Calculated properties

V2PtN (No. 194) | r2SCAN | EFG Vzz (V) -0.53 ×10²¹ V/m² | EFG asymmetry parameter η at the V site 0.00 | size of the V NMR quadrupolar coupling CQ 0.671 MHz | highest ν_NQR(V) 0.144 MHz | EFG Vzz (N) 0.06 ×10²¹ V/m² | EFG asymmetry parameter η at the N site 0.00
TlLa5S8 (No. 82) | r2SCAN shifted to the HSE06 gap | refractive index extrapolated to infinite wavelength 2.70 | electronic dielectric constant 7.29 | refractive index at a wavelength of 589 nm 2.93 | birefringence Δn at long wavelengths 0.010 | Δn at 589 nm 0.034 | direct absorption onset at α = 1 μm⁻¹ 2.67 eV
Y4ScCu5 (No. 123) | r2SCAN | E_f -0.22 eV/atom
TlY(AsO4)2 (I-4m2) | r2SCAN | E_f -1.86 eV/atom
CaLaNi4Sn2 (No. 187) | r2SCAN | real permittivity ε′ at 633 nm -0.39 | absorptive part ε2 of the complex permittivity for 633 nm light 11
GeTe (No. 166) | r2SCAN+rVV10 | (ρλ)_max (worst transport axis) 839 ×10⁻¹⁶ Ω m²
PbTe (No. 194) | r2SCAN+rVV10 | energy above hull (E_hull) 44 meV/atom | E_coh per atom 3.25 eV/atom | crystal density 8.01 g/cm^3 | formation energy with SOC -0.361 eV/atom [experiment: PbTe (Fm-3m): cohesive energy = 465 kJ/mol, or 2.41 eV per atom (heats of formation), density = 8.16 g/cm³ (300 K), formation enthalpy = -70.3 kJ/mol]
CsK2TeF (No. 123) | r2SCAN+rVV10 | effective mass of electrons 0.33 mₑ